Simulation summary

Compound, System, Method, Remark, Result
"hydroxylated monoclinic HfO2(-111), with 2.3 terminal OH and 2.3 bridging OH per nm²", "reaction O-H* + MoF6 → O-MoF5* + HF (with that O pulled off the surface), 1.31 nm² cell", r2SCAN+rVV10, this method missed its lab check on barriers; a lower path may exist, ETS − E(separated reactants) -1.99 eV
bare W(110), "reaction [C4H9S]* + LaCp3 → C5H5* + [C4H9S]La(C5H5)2 (LaCp3 = tris(cyclopentadienyl)lanthanum) at a full inhibitor layer of butanethiol (bound by BuSH → C4H9S* + ½ H2; 6.1 per nm²), 1.48 nm² cell", optB88-vdW//r2SCAN+rVV10, "not checked against measurements; an inhibitor lifts off the surface, over an unknown barrier; from a constrained structure, not a true saddle", ETS − E(separated reactants) 7.29 eV; Ea from the adsorbed state 8.11 eV
bare ruthenium(0001), "reaction Ru(C6H6)(chd) → Ru(chd)* + C6H6* (Ru(C6H6)(chd) = (benzene)(1,3-cyclohexadiene)ruthenium) at a full inhibitor layer of bis(dimethylamino)dimethylsilane (bound by SiMe2(NMe2)2 → SiC6H17N2* + ½ H2; 1.9 per nm²), 1.57 nm² cell", rev-vdW-DF2//r2SCAN+rVV10, "not checked against measurements; the inhibitors move aside, over an unknown barrier; the top may be a constrained point on the way into the layer", ETS − E(separated reactants) 0.66 eV
bare copper(111), "reaction [C6H6N]* + Si(NCO)4 → NCO* + [C6H6N]Si(NCO)3 at a full inhibitor layer of aniline (bound by aniline → C6H6N* + ½ H2; 5.4 per nm²), less one molecule per cell,, 1.48 nm² cell", optB88-vdW//r2SCAN+rVV10, "not checked against measurements; a higher saddle may lie on the way; a lower path may exist; an inhibitor lifts off the surface, over an unknown barrier; an unconfirmed saddle; its electronic state is in doubt; the true top may be higher", ETS − E(separated reactants) 0.50 eV; Ea from the adsorbed state 1.11 eV